Simulation summary

| compound | symmetry | method | maximum local magnetic moment [μB] | magnetisation μ0M [T] | magnitude of the spin polarization at the Fermi level [%] | ferromagnetic stabilization energy relative to the lowest competing magnetic order [meV per magnetic atom] |
|---|---|---|---|---|---|---|
| Na2MnO4 | Fd-3m | r²SCAN+U | 1.03 | 0.14 | 100 | 31 |